Calculated properties

When an O atom (bonded to 3 In and 1 Zn; 3.03 Å from the defect) at an O vacancy (charge 0; the missing O was bonded to 1 In and 2 Zn; nearest metals Zn at 1.6 Å, Zn at 1.6 Å, In at 1.8 Å, In at 3.1 Å and In at 3.6 Å) in amorphous indium zinc oxide with an atomic In:Zn ratio of 5:1 is calculated with DFT (r2SCAN) (remark: such values missed their lab check; a learned potential made the glass; the sign means little, as η is near 1), the ¹⁷O quadrupolar coupling constant C_Q is 1.27 MHz and the quadrupolar asymmetry parameter η_Q is 0.92. We ran HSE06 on r²SCAN geometries on an O atom (bonded to 2 Ga and 1 Zn; 3.79 Å from the defect) at an O vacancy (charge +2; the missing O was bonded to 1 In, 1 Ga and 1 Zn; nearest metals Zn at 2.5 Å, In at 2.8 Å, Ga at 2.9 Å, Ga at 3.2 Å and Zn at 3.3 Å) in amorphous indium gallium zinc oxide with an atomic ratio of In:Ga:Zn = 1:2:1 (remark: such values missed their lab check; a learned potential made the glass) and found that its ¹⁷O quadrupolar coupling constant C_Q is 5.57 MHz. When an O atom (bonded to 2 Ga and 2 Zn; 3.78 Å from the defect) at an O vacancy with one H 2.5 Å away (charge -1; as H on metal; the missing O was bonded to 2 In and 2 Zn; the metals nearest to the vacant site are In at 1.7 Å, Zn at 1.8 Å, In at 2.1 Å, Zn at 2.3 Å and Ga at 3.4 Å) in low-density a-InGaZnO4 (ρ = 5.24 g/cm³) is calculated with HSE06 on r²SCAN geometries (remark: such values missed their lab check; a learned potential made the glass; it may ionize in a larger cell; metals trap two of the electrons, and in HSE06 such forms are almost never as stable as charge +1), the ¹⁷O quadrupolar coupling constant C_Q is -3.15 MHz. When an O atom (bonded to 2 Ga and 1 Zn; 3.75 Å from the defect) at an O vacancy (charge +2; the missing O was bonded to 1 Ga and 2 Zn; nearest metals Zn at 2.5 Å, Zn at 2.5 Å, Ga at 2.8 Å, Ga at 3.1 Å and Ga at 3.4 Å) in amorphous gallium zinc oxide with an atomic Ga:Zn ratio of 1:1 is calculated with HSE06 on r²SCAN geometries (remark: such values missed their lab check; a learned potential made the glass; includes a lasting rearrangement of the glass), the ¹⁷O quadrupolar coupling constant C_Q is 6.28 MHz.